First-principles data

| formula | space group | method | ΔE_f [eV per atom] | experiment |
|---|---|---|---|---|
| BiNaO6Sr3 | R-3c | r²SCAN | -2.33 | - |
| La4CuFe3O12 | P-1 | PBE+U | -2.64 | - |
| O3Rb2Sn2 | R-3m | r²SCAN+rVV10 | -1.62 | - |
| AgAs2NaS4 | P1 | r²SCAN | -0.43 | - |
| BFe3Li2Ni9P6 | P-6 | r²SCAN | -0.56 | - |
| CuKMnSe2 | I-4m2 | r²SCAN | -0.95 | - |
| pyrochlore yttrium dititanate | Fd-3m | r²SCANh | -3.68 | formation enthalpy -3874 kJ/mol, or -3.65 eV/atom (298 K) |
| Rb2S3 | Cmc21 | PBE | -0.80 | - |
| LiO4ScZr | P2/c | r²SCAN | -3.43 | - |
| Ba2BiI4Rb3 | P63/mmc | r²SCAN | -1.65 | - |
| Ac4Cu3O12Rh | C2/m | r²SCAN | -2.29 | - |
| Lu4(CN2)3Cl6 | P1 | PBE | -1.40 | - |
| ordered Ga0.5Al1.5O3 | R-3 | r²SCAN | -2.99 | - |
| LiSi2Y2 | P4/mbm | PBE | -0.67 | - |
| K2CN2 | C2/m | PBE0 | -0.47 | - |
| CoPRe | Pnma | r²SCAN | -0.30 | - |
| CdHfF6 | Fm-3m | r²SCAN+U | -3.48 | - |
| ordered Mg0.4Cd0.6S | P3m1 | r²SCAN+rVV10 | -1.13 | - |
| Br4PtRb2 | P4/mmm | r²SCAN+rVV10 | -1.28 | - |
| Cr2F11K4Mg | P4/mmm | r²SCAN+U | -3.17 | - |
| F6PtSc | P-1 | r²SCAN | -2.74 | - |
| plumbic oxide (PbO2) | I41/amd | r²SCAN | -0.89 | PbO2 (tetragonal, P42/mnm): formation enthalpy -277 kJ/mol |
| Bi2Se6SnTl2 | P-31m | r²SCAN | -0.44 | - |
| B2NU2 | R-3m | r²SCAN | -0.90 | - |